PtSTe in P3m1, (11-20) surface, 5.8 Å film
functional: DFT (r2SCAN)
work function Φ: 5.33 eV

TiMnGa₂ in Pmmm, (110) face, 6.6 Å thin film
functional: DFT-PBEsol
work function Φ: 4.48 eV

zinc-blende ZnTe, (110) face, 13.1 Å thin film
functional: PBE+D3
E_vac − E_CBM: 3.50 eV
experiment: ZnTe (F-43m): electron affinity = 3.5 eV (approximate value)

TiVO₄ in Cmmm, (010) face, 9.9 Å thin film
functional: DFT-PBE
DOS within ~0.2 eV of E_F: 0.350 states/eV per atom
electron spin polarization in an energy window around E_F: 99.92 %
maximum local spin moment: 1.035 μB

ordered Ge₁.₅Si₁.₅N₄ in R3̄m, Al-for-Si substitution (6-fold site), 1 out of 6
functional: DFT-PBEsol
remark: doubtful: the moment doesn't fit the electron count, so bands are partly filled on this k-mesh
cell spin magnetic moment: 0.729 μB
maximum local spin moment: 0.047 μB

CdI2-type platinum(IV) selenide, Sb-for-Se substitution, 1 out of 18
functional: PBE+D3(BJ)
lattice parameter a: 3.785 angstrom
cell length c: 4.852 angstrom
doped-site bond distance d_avg, averaged over the 3 nearest neighbours: 2.647 angstrom
lattice volume change on a per-atom basis: 1.267 %

La2Pd2Cd in P4/mbm, (101) surface, 3.5 Å film
functional: DFT-PBEsol
mean nearest-neighbour distance: 2.738 angstrom
extent of the slab's atomic coordinates along the surface normal: 3.054 angstrom
smallest interatomic separation: 2.624 angstrom

GaAl2As3 in P3m1, neutral Al vacancy (site 2 of 2), 24-atom cell
functional: DFT (r2SCAN)
mean outward relaxation of the nearest neighbours around the defect: -0.087 angstrom
maximum atomic displacement in the host lattice: 0.127 angstrom

Ga₂NAs in R3m, (112̄0) face, 7.1 Å thin film
functional: DFT (LDA)
E_vac − E_CBM: 4.51 eV

ordered Si₀.₇₅Ge₀.₂₅ in P4̄m2
functional: DFT (r2SCAN)
K_0: 91 GPa

platinum disulphide in P3̄m1, two-dimensional structure, 4 layers thick
functional: DFT (LDA)
cleaving energy: 0.33 J m-2

aluminium nitride, neutral Al-site vacancy in a sheet, 32-atom supercell, N-rich conditions
functional: PBE+D3(BJ)
remark: doubtful: it includes the strain energy of another functional's geometry
formation energy E_f: 7.79 eV